amorphous In-Ga-Zn-O (In:Ga:Zn = 1:2:1), Ga atom (bonded to 4 O at 1.78 to 1.87 Å), sample 6, generated by quenching, no defect introduced / LAK on r2SCAN geometries (remark: such values missed their lab check; a learned potential made the glass) / ⁷¹Ga quadrupolar coupling constant C_Q 31.7 MHz